Computed values

[optPBE-vdW] Hf₃Zr₃PtLi (space group R3): average volume per atom = 20.6 A^3/atom
[PBEsol] Zr₄Pt₇Ge₆ (space group Im3̄m): density of states within about 0.4 eV of the Fermi energy = 0.728 states/eV per atom
[PBEsol] HfFe₂Al (space group P4/mmm), P4/mmm order with 67% unlike pairs: magnetic moment = 0.16 Bohr magnetons per atom
[G0W0+BSE] tetragonal bismuth(III) oxybromide (space group P4/nmm), -4.5% biaxial strain in the (001) plane, other dimensions held: 50th-percentile optical transition energy = 5.810 eV
[PBEsol] Ba₂ZrSnS₆ (space group Pmn2₁) (remark: doubtful): CBM effective mass = 0.30 m_0
[MACE-MPA-0 (machine-learned potential)] Ti₆IrGa₂ (space group P6̄2m): lowest zone-center optical phonon frequency (negative if imaginary) = 71.43 cm-1
[r2SCAN+D3(BJ)] Hf₃TaSe₈ (space group R3̄m): reflectance at 589 nm = 39.26 %, n at 589 nm = 3.189, 589 nm extinction coefficient = 1.858, n at 193 nm = 2.213, 193 nm extinction coefficient = 1.993
[HSE06+D3] carbon bisulfide (space group Cmce), at 2 GPa: maximum distance from C to its first-shell neighbors = 1.540 Å, volumetric strain = -22.46 %
[r2SCAN] Pb5SnZnTe7 (space group R3m): m_h* (harmonic average over directions) = 0.983 m_0
[rev-vdW-DF2] YAlCl₆ (space group C2), +2% biaxial strain in the (001) plane, other dimensions held: strain-induced change in total energy = 2.893 meV per atom, mean biaxial stress (tension positive) = 1.174 GPa
[PBEsol] ordered Ga₀.₂Al₀.₈P (space group I4̄m2), on the lattice of GaAl4As5 (remark: doubtful): CBM effective mass = 0.24 m_0
[evGW0@r2SCAN] SnC2N2Se2 (space group P-1): calculated electronic band gap = 3.62 eV
[optB88-vdW] Al₇P₅Sb₂ (space group R3m): CBM effective mass = 0.35 m_0
[GAM] Y8FeSb3Te4 (space group R-3m): density of states within about 0.4 eV of the Fermi energy = 0.552 states/eV per atom
[r2SCAN+D3(BJ)-ATM] C₈H₁₄O₆Te₂ (space group P1̄) (remark: doubtful): m_h* (harmonic average over directions) = 2.697 m_0
[rev-vdW-DF2] Ca₃Ag₂Ga (space group P4/mmm), +1% biaxial strain in the (100) plane: density of states within about 0.2 eV of the Fermi energy = 0.613 states/eV per atom
[MACE-MPA-0 (machine-learned potential)] Fe₃Cu₄ (space group R3): formation enthalpy = 0.16 eV atom⁻¹
[LAK] BaO₄ (space group C2/c) (remark: doubtful: it includes the strain energy of another functional's geometry): formation enthalpy = -1.20 eV atom⁻¹
[PBEsol] Cr5NiTe8 (space group P2/m), -1.5% biaxial strain in the (001) plane: average volume per atom = 21.7 A^3/atom
[B3LYP] Cd2SiO4 (space group I4/mmm), on the lattice of Ca2SiO4: calculated electronic band gap = 2.73 eV
[LDA] AgTePSe (space group R3m) (remark: doubtful: the gap is so narrow that the bands may be inverted): m_h* (harmonic average over directions) = 0.054 m_0
[r2SCAN] RaSr2Pb6As6 (space group P-31m): m_h* (harmonic average over directions) = 0.852 m_0
[AM05] Ba₂ZnF₆ (space group I4/mmm), -2% biaxial strain in the (110) plane: strain-induced change in total energy = 3.652 meV per atom, mean biaxial stress (tension positive) = -2.055 GPa
[PBEsol] Au₆Al (space group R3̄), at 5 GPa: average volume per atom = 16.6 A^3/atom
[PBEsol] MnCoPtAu6 (space group Cm): formation enthalpy = 0.05 eV atom⁻¹
[PBEsol] Al₂B₃P₄As (space group R3m), -2% biaxial strain in the (0001) plane: average volume per atom = 14.8 A^3/atom
[PBEsol] Ba₃Nb₂TiO₉ (space group P3̄m1): elastic modulus C33 = 309.4 GPa, elastic modulus C44 = 110.0 GPa, VRH Poisson's ratio = 0.260, polycrystalline longitudinal elastic wave velocity v_l = 6.945 km s⁻¹, polycrystalline shear wave velocity = 3.958 km s⁻¹, elastic-constant Debye temperature T_D = 554.3 K
[Stillinger-Weber (force field)] Cd4Zn2Se5Te (space group P3m1) (remark: without LO-TO splitting): highest phonon wavenumber at q = 0 (without LO–TO splitting) = 311 cm-1
[MS-PBEl] Sr₃RuS₆ (space group R3̄c) (remark: doubtful: the average over energy may be far from the value at the Fermi level itself, and can even change the other way): density of states within about 0.4 eV of the Fermi energy = 0.654 states/eV per atom
[HSE06] InB3N3P (space group Amm2): density of states within about 0.2 eV of the Fermi energy = 0.223 states/eV per atom
[PBEsol] β-tungsten monoboride (space group Cmcm), -0.8% uniaxial strain along [010]: density of states within about 0.2 eV of the Fermi energy = 0.393 states/eV per atom, ⟨v_F⟩ = 6.614 10⁵ m/s, strain-induced change in total energy = 0.732 meV per atom, applied uniaxial stress (σ > 0 for tension) = -3.093 GPa
[r2SCAN+rVV10] Al₄BN₄As (space group R3m): unit-cell parameter a = 2.946 Å, c-axis lattice parameter = 46.65 Å, mass density = 3.546 g/cm3, average nearest-neighbor distance = 1.855 Å